r²SCAN gives an In atom (bonded to 5 O; 3.97 Å from the defect) at interstitial H (charge -1; as H on metal; nearest metals In at 1.9 Å, In at 1.9 Å, Ga at 3.2 Å, Ga at 3.2 Å and Zn at 3.3 Å) in amorphous InGaZnO4 of low density (4.75 g/cm³) (remark: not checked against measurements; a learned potential made the glass; usually not the lowest form at this charge; includes a lasting rearrangement of the glass; without the cell's charged background, about 0.2 eV higher per unit of positive charge; with the core hole its sign may differ) an initial-state contribution to the In 1s binding energy shift from the average over In atoms in the defect-free film of 0.39 eV and an initial-state ΔBE(In 1s) vs. the same atom without the defect of 0.04 eV.
LDA gives antipolar orthorhombic (Pbca) HfO2 with Zr on 25% of the cation sites, with the dopants filling adjacent cation planes in turn, normal to the polar phase's b axis (stress-free, Hf24Zr8O64 cell) a shortest axis of the pseudocubic unit cell of 4.958 Å, an intermediate pseudocubic lattice parameter of 5.008 Å and a max(a$_{pc}$, b$_{pc}$, c$_{pc}$) of 5.185 Å.
HSE06 on r²SCAN geometries gives an O atom (bonded to 1 In, 1 Ga and 2 Zn; 3.18 Å from the defect) at an O vacancy holding two H (charge +2; as one H on metal and a hydroxyl; the missing O was bonded to 1 In, 2 Ga and 1 Zn; nearest metals Zn at 1.8 Å, In at 2.0 Å, Ga at 2.4 Å, Ga at 2.8 Å and Ga at 3.2 Å) in non-crystalline In–Ga–Zn oxide with [In]:[Ga]:[Zn] = 1:2:1 (remark: such values missed their lab check; a learned potential made the glass; includes a lasting rearrangement of the glass) a ¹⁷O quadrupole coupling constant (C_Q) of 2.76 MHz.
PBE0-D3(BJ)//ωB97X-D3(BJ) predicts that the formation of MoH(BH$_2$O)Cl$_4$ from MoOCl$_4$ and BH$_3$ via gas-phase addition (remark: not checked against measurements; one step's saddle wasn't found in DFT) has an enthalpy of the singlet transition state for step 1 of 2 relative to the separated reactants at 298 K of -1.0 kJ mol⁻¹.